Calculated properties

tetragonal Cu2CaSiS4 (space group I-42m), under uniaxial strain of +1.6% in the [100] direction
functional: optPBE-vdW
lowest Γ-point phonon frequency excluding acoustic modes (imaginary reported as negative): 56.62 cm-1